Calculated properties

r2SCAN meta-GGA predicts that solute Pd atoms in niobium(IV) carbide (space group Fm-3m) (rich limits set by the pure elements or spontaneous vacancies, ignoring other compounds) (remark: this method missed its lab check; this route is in doubt) has a Nb-rich equilibrium activation enthalpy of diffusion via V_Nb, with its most stable site as the zero of energy of 7.30 eV, an activation energy for C-vacancy-mediated diffusion at equilibrium under Nb-rich conditions, referenced to the most stable site of 3.08 eV, an activation energy for Nb-vacancy-mediated diffusion at equilibrium under C-rich conditions, referenced to the most stable site of 7.12 eV and a C-rich equilibrium activation enthalpy of diffusion via V_C, with its most stable site as the zero of energy of 3.15 eV.

optB86b-vdW on r2SCAN geometries predicts that solute Ir atoms in niobium subnitride (space group P-31m) (rich limits set by the pure elements or spontaneous vacancies, ignoring other compounds) (remark: the same calculation in r2SCAN missed its lab check) has a Nb-rich equilibrium activation enthalpy of diffusion via V_Nb, with its most stable site as the zero of energy of 5.46 eV and an activation energy for Nb-vacancy-mediated diffusion at equilibrium under N-rich conditions, referenced to the most stable site of 3.88 eV.

optB86b-vdW on r2SCAN geometries predicts that solute Re atoms in Nb4N3 (space group I4/mmm) (rich limits set by the pure elements or spontaneous vacancies, ignoring other compounds) (remark: the same calculation in r2SCAN missed its lab check) has a Nb-rich equilibrium activation enthalpy of diffusion via V_Nb, with its most stable site as the zero of energy of 5.47 eV and an activation energy for Nb-vacancy-mediated diffusion at equilibrium under N-rich conditions, referenced to the most stable site of 3.46 eV.

PBEsol on r2SCAN geometries predicts that solute Cr atoms in niobium disilicide (space group P6222) (rich limits set by the pure elements or spontaneous vacancies, ignoring other compounds) (remark: the same calculation in r2SCAN missed its lab check; this route is in doubt) has a Nb-rich equilibrium activation enthalpy of diffusion via V_Nb, with its most stable site as the zero of energy of 8.57 eV and an activation energy for Nb-vacancy-mediated diffusion at equilibrium under Si-rich conditions, referenced to the most stable site of 6.59 eV.

r2SCAN meta-GGA gives dissolved Zr in NbN (space group P-6m2) (rich limits set by the pure elements or spontaneous vacancies, ignoring other compounds) (remark: this method missed its lab check) a Nb-rich equilibrium activation enthalpy of diffusion via V_Nb, with its most stable site as the zero of energy of 6.39 eV and an activation energy for Nb-vacancy-mediated diffusion at equilibrium under N-rich conditions, referenced to the most stable site of 3.73 eV.